Simulation summary

Rb2MnS2 (space group No. 72), at the lattice parameters of Rb2MnSe2 / DFT-PBE / largest spin moment on one atom: 4.148 μB
PtNiSi (space group No. 216) / SevenNet-0 (machine-learned potential) / shear modulus (Hill average): 27.56 GPa / Young's modulus (Hill average): 78.73 GPa / elastic constant C11: 212.1 GPa / elastic constant C12: 169.4 GPa / elastic constant C44: 32.68 GPa / Poisson's ratio (Hill average): 0.428
ZrCuInBi (space group No. 129), (001)-plane biaxial strain: -1% / DFT-PBE / density of states within about 0.2 eV of the Fermi level: 0.412 states/eV per atom / energy relative to the unstrained cell: 2.363 meV/atom
zinc silicon nitride (ZnSiN2) (space group No. 187) / r2SCAN+D3(BJ) / volume: 11 Å³/atom
Ni2NBr (space group No. 156) / DFT-PBE / density of states within about 0.2 eV of the Fermi level: 0.972 states/eV per atom
Al2ScN3 (space group P3m1), +4.5% uniaxial strain along [1-100], other dimensions held / DFT-PBEsol / mean electron mass: 0.84 m_e
wurtzite AlSb (space group P63mc) / GW (G₀W₀@PBE) / calculated band gap: 1.7 eV; vs lab value: AlSb (F-43m): band gap = 1.6 eV (300 K)
zinc-blende InP (space group F-43m), +1% biaxial strain in the (001) plane / PBE+D4 / calculated band gap: 0.5 eV; vs lab value: unstrained InP (F-43m): band gap = 1.35 eV (300 K)
titanium orthosilicate (TiSiO4) (space group No. 30), (001)-plane biaxial strain: -2% / DFT-PBE / volume: 9 Å³/atom
NaW3O9 (space group P6/mmm) / PET-OMat-S (machine-learned potential) / volume: 15 Å³/atom
hafnium(IV) sulfide (HfS2), free-standing 2D crystal / LAK / ionization energy: 7.0 eV
indium(II) sulfide (InS), free-standing 2D crystal / DFT-PBE / lowest optical phonon at the zone centre (negative if imaginary): 36.03 cm⁻¹